substitutional Mn at a lattice site 2.2 Å below the stepped Ir(211) surface | rev-vdW-DF2 (remark: its moment differs between functionals, so its structure may too) | change in the slab's magnetic moment 2.7 μB